First-principles data

amorphous In-Zn-O with In:Zn = 2:1, In atom (with a share of the trapped electrons; neighbours O at 2.12, 2.12 and 2.18 Å; nearest metal In at 2.85 Å; 3.11 Å from the defect) at interstitial H (charge -1; as a hydroxyl; nearest metals Zn at 2.4 Å, In at 2.5 Å, Zn at 2.6 Å, In at 2.8 Å and In at 3.1 Å)
functional: r2SCAN ΔSCF
remark: not checked against measurements; a learned potential made the glass; metals trap two of the electrons, and in HSE06 such forms are almost never as stable as charge +1; includes a lasting rearrangement of the glass; without the cell's charged background, about 0.2 eV higher per unit of positive charge
In 3d binding energy relative to the average for indium in the defect-free film: 0.02 eV

amorphous oxide with a metal composition of In:Ga:Zn = 2:3:1, In atom (neighbours O at 2.08, 2.12, 2.25 and 2.27 Å; H at 1.75 Å; nearest metal Ga at 3.28 Å; 1.75 Å from the defect) at an O vacancy with one H 2.9 Å away (charge -1; as H on metal; the missing O was bonded to 1 In and 2 Ga; the metals nearest to the vacant site are Ga at 1.4 Å, Ga at 1.6 Å, In at 2.2 Å, Ga at 2.8 Å and Ga at 3.5 Å)
functional: HSE06 ΔSCF on r2SCAN geometries
remark: not checked against measurements; a learned potential made the glass; metals trap two of the electrons, and in HSE06 such forms are almost never as stable as charge +1; without the cell's charged background, about 0.2 eV higher per unit of positive charge
In 3d binding energy relative to the average for indium in the defect-free film: -0.12 eV

amorphous InGaZn4O7 with an amorphous Al2O3 overlayer, In atom (bonded to 5 O at 2.07 to 2.25 Å; bonded to the added O; 0.6 Å into the amorphous InGaZn4O7 from the interface) at interstitial O (charge -2; 2.2 Å into the amorphous InGaZn4O7 from the interface) in a stack
functional: r2SCAN ΔSCF on HSE06 geometries
remark: atoms' shifts narrowly missed their lab check; one small model of the interface; includes a wider rearrangement of the stack
In 3d core-level shift with respect to the mean binding energy in the interior of a-InGaZn4O7 without the defect: -0.41 eV

amorphous In2O3 with an amorphous HfO2 overlayer, In atom (bonded to 5 O at 2.07 to 2.24 Å; 3.1 Å from the defect's centre; 3.3 Å into the amorphous In2O3 from the interface) at an O vacancy with added N (charge +4; spin moment 1 μB; 0.3 Å into the amorphous In2O3 from the interface) in a stack
functional: PBEsol ΔSCF on HSE06 geometries
remark: atoms' shifts narrowly missed their lab check; one small model of the interface; the mean of any spin-split line; includes a wider rearrangement of the stack; atoms move off their sites
In 3d core-level shift with respect to the mean binding energy in the interior of a-In2O3 without the defect: 0.35 eV

amorphous In-Ga-O with In:Ga = 3:1, In atom (neighbours O at 2.05, 2.15, 2.21, 2.25 and 2.32 Å; H at 1.94 Å; nearest metal In at 3.01 Å; 1.94 Å from the defect) at an O vacancy holding one H (charge +1; as H on metal; the missing O was bonded to 4 In; nearest metals In at 2.2 Å, In at 2.4 Å, In at 2.6 Å, In at 2.7 Å and Ga at 2.9 Å)
functional: LAK ΔSCF on r2SCAN geometries
remark: not checked against measurements; a learned potential made the glass; without the cell's charged background, about 0.2 eV higher per unit of positive charge
In 3d binding energy relative to the average for indium in the defect-free film: -0.07 eV

amorphous oxide with a metal composition of In:Ga:Zn = 5:1:3, In atom (with a share of the trapped electrons; neighbours O at 2.15, 2.18, 2.18 and 2.22 Å; nearest metal In at 2.90 Å; 1.77 Å from the defect) at an O vacancy holding one H (charge -1; as H on metal; the missing O was bonded to 4 In; nearest metals In at 1.7 Å, In at 1.8 Å, In at 2.2 Å, In at 2.4 Å and Zn at 3.2 Å)
functional: r2SCAN ΔSCF
remark: not checked against measurements; a learned potential made the glass; it may ionize in a larger cell; metals trap two of the electrons, and in HSE06 such forms are almost never as stable as charge +1; without the cell's charged background, about 0.2 eV higher per unit of positive charge
In 3d binding energy relative to the average for indium in the defect-free film: -0.29 eV

amorphous In-Zn-O with In:Zn = 1:3, In atom (with a share of the trapped electrons; neighbours O at 2.14, 2.18, 2.26 and 2.41 Å; nearest metal In at 2.93 Å; 2.09 Å from the defect) at an O vacancy (charge 0; the missing O was bonded to 2 In and 1 Zn; nearest metals In at 2.0 Å, In at 2.1 Å, Zn at 2.6 Å, Zn at 2.8 Å and Zn at 3.4 Å)
functional: LAK ΔSCF on r2SCAN geometries
remark: not checked against measurements; a learned potential made the glass; it may ionize in a larger cell
In 3d binding energy relative to the average for indium in the defect-free film: -0.52 eV

zinc-blende InP (space group F-43m), Cd on In's site, charge -1, atom: In with 4 P at 2.53 to 2.57 Å, 4.2 Å from the defect
functional: r2SCAN ΔSCF
remark: such values missed their lab check, which had only other elements; one k-point can split like atoms by about 0.3 eV
In 3d core-electron binding energy shift (ΔCEBE) relative to the pristine lattice: -0.29 eV
initial-state term of ΔEB(In 3d) (defective minus perfect crystal): -0.29 eV
final-state contribution to the In 3d core-level shift relative to the perfect crystal: 0.00 eV

amorphous oxide with a metal composition of In:Ga:Zn = 10:1:1, In atom (with a share of the trapped electrons; neighbours O at 2.09, 2.13, 2.20 and 2.20 Å; nearest metal In at 2.88 Å; 2.76 Å from the defect) at interstitial H (charge -1; as a hydroxyl; nearest metals In at 2.7 Å, In at 2.8 Å, In at 2.8 Å, In at 3.0 Å and In at 3.0 Å)
functional: r2SCAN ΔSCF
remark: not checked against measurements; a learned potential made the glass; metals trap two of the electrons, and in HSE06 such forms are almost never as stable as charge +1; includes a lasting rearrangement of the glass; without the cell's charged background, about 0.2 eV higher per unit of positive charge
In 3d binding energy relative to the average for indium in the defect-free film: -0.06 eV

amorphous In-Ga-Zn oxide (In:Ga:Zn = 3:2:1), nearest metal to an H on metal at an O vacancy holding one H (charge -1; with two electrons trapped on metals)
functional: HSE06 ΔSCF on r2SCAN geometries
remark: not checked against measurements; a learned potential made the glass; without the cell's charged background, about 0.2 eV higher per unit of positive charge; most sites may ionize in a larger cell; some sites include a lasting rearrangement of the glass; most sites are probably less stable than at charge +1
min. ΔBE(In 3d) (12 In sites, vs. mean In BE of the defect-free film): -0.40 eV
In 3d BE shift vs. the defect-free film's In mean (highest of 12 sites occupied by In): 0.55 eV
In 3d core-level binding energy shift relative to the In average in the defect-free film, averaged over the 9 sites bonded to 4 O and 1 H: -0.10 eV
In 3d core-level binding energy shift relative to the In average in the defect-free film, averaged over the 3 sites bonded to 5 O and 1 H: -0.31 eV
mean shift in Zn 2p core-electron binding energy (ΔCEBE) across 4 sites where the atom is zinc, measured from that element's average in the defect-free film: -0.03 eV
min. ΔBE(Zn 2p) (4 Zn sites, vs. mean Zn BE of the defect-free film): -0.42 eV

amorphous In-Ga-O with In:Ga = 2:1, In atom (with a share of the trapped electrons; neighbours O at 2.08, 2.15, 2.27 and 2.33 Å; nearest metal In at 2.83 Å; 1.94 Å from the defect) at an O vacancy (charge 0; the missing O was bonded to 2 In and 1 Ga; nearest metals In at 1.7 Å, In at 1.9 Å, Ga at 2.0 Å, In at 3.6 Å and In at 3.8 Å)
functional: r2SCAN ΔSCF
remark: not checked against measurements; a learned potential made the glass
In 3d binding energy relative to the average for indium in the defect-free film: -0.52 eV

amorphous oxide with a metal composition of In:Ga:Zn = 2:1:2, In atom (with a share of the trapped electrons; neighbours O at 2.16, 2.25, 2.28 and 2.31 Å; nearest metal Zn at 3.08 Å; 3.91 Å from the defect) at interstitial H (charge -1; as a hydroxyl; nearest metals In at 2.6 Å, In at 2.7 Å, Ga at 2.7 Å, In at 2.8 Å and In at 3.0 Å)
functional: r2SCAN ΔSCF
remark: not checked against measurements; a learned potential made the glass; it may ionize in a larger cell; metals trap two of the electrons, and in HSE06 such forms are almost never as stable as charge +1; includes a lasting rearrangement of the glass; without the cell's charged background, about 0.2 eV higher per unit of positive charge
In 3d binding energy relative to the average for indium in the defect-free film: -0.68 eV

amorphous In-Ga-O with In:Ga = 1:1, In atom (with a share of the trapped electrons; neighbours O at 2.17, 2.18, 2.18 and 2.24 Å; nearest metal Ga at 3.09 Å; 1.96 Å from the defect) at an O vacancy (charge 0; the missing O was bonded to 3 In and 1 Ga; nearest metals Ga at 1.5 Å, In at 2.0 Å, In at 2.4 Å, In at 2.5 Å and Ga at 3.5 Å)
functional: LAK ΔSCF on r2SCAN geometries
remark: not checked against measurements; a learned potential made the glass
In 3d binding energy relative to the average for indium in the defect-free film: -0.36 eV

amorphous oxide with a metal composition of In:Ga:Zn = 5:1:6, In atom (with a share of the trapped electrons; neighbours O at 2.12, 2.15, 2.16, 2.22 and 2.52 Å; nearest metal Zn at 2.94 Å; 4.73 Å from the defect) at interstitial H (charge -1; as a hydroxyl; nearest metals In at 2.6 Å, In at 2.6 Å, In at 2.6 Å, Ga at 2.7 Å and Zn at 2.9 Å)
functional: r2SCAN ΔSCF
remark: not checked against measurements; a learned potential made the glass; it may ionize in a larger cell; metals trap two of the electrons, and in HSE06 such forms are almost never as stable as charge +1; includes a lasting rearrangement of the glass; without the cell's charged background, about 0.2 eV higher per unit of positive charge
In 3d binding energy relative to the average for indium in the defect-free film: -0.49 eV

a-Al2O3 on bixbyite-type In2O3(001), In atom (bonded to 4 O at 2.15 to 2.27 Å and 1 In at 2.82 Å; 2.2 Å from the defect's centre; 1.3 Å into the bixbyite In2O3 from the interface) at an O vacancy (charge 0; 0.1 Å into the amorphous Al2O3 from the interface) in a stack
functional: HSE06 ΔSCF
remark: atoms' shifts narrowly missed their lab check; one small model of the interface; includes a wider rearrangement of the stack
In 3d core-level shift relative to the same atom in the defect-free structure: -0.39 eV

amorphous SiO2 on amorphous InGaZnO4 (model 2), In atom (bonded to 1 H at 1.91 Å and 5 O at 2.08 to 2.37 Å; bonded to the added H; 2.6 Å into the amorphous InGaZnO4 from the interface) at an O vacancy with added H (charge +1; 1.0 Å into the amorphous InGaZnO4 from the interface) in a stack
functional: PBEsol ΔSCF on HSE06 geometries
remark: atoms' shifts narrowly missed their lab check; one small model of the interface; includes a wider rearrangement of the stack
In 3d core-level shift relative to the same atom in the defect-free structure: 0.38 eV
In 3d ΔBE, initial-state part (with defect minus without, same atom): 0.55 eV
final-state term of ΔEB(In 3d) relative to the same atom in the defect-free model: -0.17 eV

In2O3 with an amorphous structure, In atom (with a share of the trapped electrons; neighbours O at 2.12, 2.17 and 2.19 Å; nearest metal In at 3.19 Å; 2.94 Å from the defect) at interstitial H (charge -1; as a hydroxyl; nearest metals In at 2.6 Å, In at 2.7 Å, In at 2.7 Å, In at 2.9 Å and In at 3.5 Å)
functional: r2SCAN ΔSCF
remark: not checked against measurements; a learned potential made the glass; it may ionize in a larger cell; metals trap two of the electrons, and in HSE06 such forms are almost never as stable as charge +1; includes a lasting rearrangement of the glass; without the cell's charged background, about 0.2 eV higher per unit of positive charge
In 3d binding energy relative to the average for indium in the defect-free film: -0.58 eV

amorphous oxide with a metal composition of In:Ga:Zn = 4:2:3, In atom (with a share of the trapped electrons; neighbours O at 2.13, 2.17 and 2.25 Å; nearest metal In at 2.95 Å; 1.88 Å from the defect) at an O vacancy with one H 3.5 Å away (charge -1; as H on metal; the missing O was bonded to 3 In and 1 Zn; the metals nearest to the vacant site are In at 1.9 Å, In at 2.2 Å, In at 2.2 Å, In at 2.4 Å and Zn at 2.9 Å)
functional: HSE06 ΔSCF on r2SCAN geometries
remark: not checked against measurements; a learned potential made the glass; it may ionize in a larger cell; metals trap two of the electrons, and in HSE06 such forms are almost never as stable as charge +1; without the cell's charged background, about 0.2 eV higher per unit of positive charge
In 3d binding energy relative to the average for indium in the defect-free film: -0.56 eV

amorphous In-Ga-Zn oxide (In:Ga:Zn = 2:1:1), In atom (neighbours O at 2.14, 2.16, 2.16, 2.18 and 2.20 Å; H at 1.92 Å; nearest metal Zn at 2.86 Å; 1.92 Å from the defect) at an O vacancy holding one H (charge +1; as H on metal; the missing O was bonded to 3 In and 1 Zn; nearest metals In at 2.0 Å, Zn at 2.0 Å, In at 2.3 Å, In at 2.4 Å and Ga at 3.2 Å)
functional: r2SCAN ΔSCF
remark: not checked against measurements; a learned potential made the glass; without the cell's charged background, about 0.2 eV higher per unit of positive charge
In 3d binding energy relative to the average for indium in the defect-free film: -0.27 eV

amorphous In-Zn oxide (In:Zn = 1:5), In atom (with a share of the trapped electrons; neighbours O at 2.19, 2.22, 2.23 and 2.23 Å; nearest metal Zn at 3.05 Å; 2.12 Å from the defect) at an O vacancy (charge 0; the missing O was bonded to 1 In and 3 Zn; nearest metals In at 2.1 Å, Zn at 2.2 Å, Zn at 2.5 Å, Zn at 2.7 Å and Zn at 3.1 Å)
functional: HSE06 ΔSCF on r2SCAN geometries
remark: not checked against measurements; a learned potential made the glass; it may ionize in a larger cell
In 3d binding energy relative to the average for indium in the defect-free film: -1.18 eV

amorphous oxide with a metal composition of In:Ga:Zn = 1:4:1, metal atom (of those within 4 Å) whose 1s level changes most at an O vacancy (charge +2)
functional: LAK ΔSCF on r2SCAN geometries
remark: not checked against measurements; a learned potential made the glass; without the cell's charged background, about 0.2 eV higher per unit of positive charge; some sites include a lasting rearrangement of the glass
mean shift in In 3d core-electron binding energy (ΔCEBE) across 5 sites where the atom is indium, measured from that element's average in the defect-free film: 0.28 eV
min. ΔBE(In 3d) (5 In sites, vs. mean In BE of the defect-free film): -0.12 eV
In 3d BE shift vs. the defect-free film's In mean (highest of 5 sites occupied by In): 0.72 eV

amorphous In-Ga-O with In:Ga = 1:2, In atom (neighbours O at 2.08, 2.19, 2.19, 2.21, 2.27 and 2.47 Å; nearest metal Ga at 3.12 Å; 3.1 Å from the defect) at interstitial H (charge +1; as a hydroxyl; nearest metals Ga at 2.4 Å, In at 2.6 Å, In at 2.7 Å, In at 2.9 Å and Ga at 3.1 Å)
functional: LAK ΔSCF on r2SCAN geometries
remark: not checked against measurements; a learned potential made the glass; without the cell's charged background, about 0.2 eV higher per unit of positive charge
In 3d binding energy relative to the average for indium in the defect-free film: 0.26 eV

amorphous In-Zn-O with In:Zn = 1:1, In atom (with a share of the trapped electrons; neighbours O at 2.13, 2.14, 2.19 and 2.33 Å; nearest metal In at 2.92 Å; 2.01 Å from the defect) at an O vacancy (charge 0; the missing O was bonded to 4 In; nearest metals In at 1.4 Å, In at 2.0 Å, In at 2.4 Å, In at 2.5 Å and Zn at 3.3 Å)
functional: r2SCAN ΔSCF
remark: not checked against measurements; a learned potential made the glass
In 3d binding energy relative to the average for indium in the defect-free film: 0.07 eV

amorphous oxide with a metal composition of In:Ga:Zn = 1:3:6, random atom, in the absence of defects
functional: LAK ΔSCF on r2SCAN geometries
remark: not checked against measurements; a learned potential made the glass
avg. ΔBE(In 3d) (16 sites, vs. mean In BE of the defect-free film): 0.09 eV
shift in In 3d core-electron binding energy (ΔCEBE) from the In average of the film without defects, minimum of 16 sites: -0.31 eV
maximum ΔEB(In 3d) over 16 sites, referenced to the mean for In in the defect-free film: 0.43 eV
site-to-site variation (1σ) in the In 3d core-level shift across 16 sites: 0.24 eV
average In 3d chemical shift for indium bonded to 5 O (8 sites, relative to the mean indium binding energy in the defect-free film): 0.06 eV
average In 3d chemical shift for indium bonded to 6 O (7 sites, relative to the mean indium binding energy in the defect-free film): 0.08 eV